Simulation summary

| compound | symmetry | system | method | remark | result |
|---|---|---|---|---|---|
| rhombohedral ordered Ga0.8Al0.2P0.4As0.6 | R3m, No. 160 | - | PET-OMat-S (machine-learned potential) | - | elastic constant C44 37.08 GPa; Poisson's ratio (Hill average) 0.239; Vickers hardness (empirical estimate) 6.300 GPa; longitudinal speed of sound in a polycrystal 5.282 km/s; transverse speed of sound in a polycrystal 3.093 km/s; elastic Debye temperature 361.3 K |
| GdNi5 | P6/mmm | - | PBEsol | - | density of states within about 0.2 eV of the Fermi level 1.078 states/eV per atom; spin polarisation near the Fermi level -15.11 % |
| rhombohedral NbReS2Se2 | R3m, No. 160 | biaxial ε∥ = +2%, (0001) plane | PBE+D3(BJ) | doubtful: the average over energy may be far from the value at the Fermi level itself, and can even change the other way | density of states within about 0.2 eV of the Fermi level 0.654 states/eV per atom |
| BaAl2TiO6 | R32 | - | PBEsol | - | volume 10.8 Å³/atom |